DFT results

1. Ag4HfV4O14 (space group P-1): the learned potential PET-OMATPES, at its own relaxed structure and not DFT's MLIP-relaxed volume 17.36 Å3/atom, formation energy from a machine learning potential at its own optimized geometries -2.036 eV per atom, MLIP energy above competing phases (MLIP-relaxed structures) 34 meV/atom
2. rock-salt MgS (space group Fm-3m): r²SCAN+rVV10 magnetization M 0.00 μ_B/atom